DFT results

We ran a learned potential (on structures that it relaxed and DFT didn't) on TiSn2O4 (space group P42/mbc) (ion: O, by: vacancy, directions: 1) and found that its activation energy for oxygen migration by the vacancy mechanism along the most favourable path, from a machine-learned interatomic potential is 0.64 eV. When Sr4CuFe3O12 (space group Im-3m) (ion: O, by: vacancy, directions: 1) is calculated with a learned potential (on structures that it relaxed and DFT didn't), the activation energy for oxygen migration by the vacancy mechanism along the most favourable path, from a machine-learned interatomic potential is 0.55 eV.